Calculated properties

## the reaction H2O* → OH* + H* on Ir(111) precovered with 7.8 Cl per nm², 1.03 nm² cell
r²SCAN+rVV10//rev-vdW-DF2 results
remark: not checked against measurements; the layer rearranges into a higher form than its reference, and a lower one may exist; the search may have missed a lower arrangement of the layer
reaction energy E_rxn, non-interacting separate adsorbates: 1.29 eV

## reaction Al(dmap)Cl* → Al(dmap)* + Cl* on Al-terminated Ni2Al3(10-11), dmap: 1-dimethylamino-2-propoxide
optB88-vdW//rev-vdW-DF2 results
remark: this method puts whole depositions too far uphill
reaction energy E_rxn, non-interacting separate adsorbates: 0.08 eV

## reaction MoH2(cyclo[CCHCHCHCH])(Cp)* → MoH2(Cp)* + cyclo[CCHCHCHCH]* on Si-terminated hexagonal MoSi2(10-11)
RPBE//rev-vdW-DF2 results
remark: this method puts whole depositions too far uphill
reaction energy E_rxn, non-interacting separate adsorbates: -0.76 eV

## the reaction CH3CCH2* → CH3CCH* + H* on Ni/Si-terminated NiSi(010) (axes b < a < c)
r²SCAN+rVV10//rev-vdW-DF2 results
remark: not checked against measurements
reaction energy E_rxn, non-interacting separate adsorbates: -0.27 eV

## *Al(CH3)F2 → *Al(CH3)F + *F on NiAl(100) (Al-terminated)
optB88-vdW//rev-vdW-DF2 results
remark: this method puts whole depositions too far uphill
reaction energy E_rxn, non-interacting separate adsorbates: 0.12 eV

## dissociation of adsorbed CH2CH(CH2)O into adsorbed CH2CH(CH)O and H on Pt(111)
RPBE//rev-vdW-DF2 results
remark: not checked against measurements
reaction energy E_rxn, non-interacting separate adsorbates: 0.68 eV

## the reaction Hf(N(CH3)2)Cp(NH)* → Hf(N(CH3)2)CpN* + H* on Hf/N-terminated HfN(100)
rev-vdW-DF2 results
remark: this method puts whole depositions too far uphill
reaction energy E_rxn, non-interacting separate adsorbates: 0.38 eV

## Ru(C2H5)Cl3(ads) → RuCl3(ads) + C2H5(ads) on mixed-terminated (Al/Ru) RuAl(110)
optB88-vdW//rev-vdW-DF2 results
remark: this method puts whole depositions too far uphill
reaction energy E_rxn, non-interacting separate adsorbates: 0.49 eV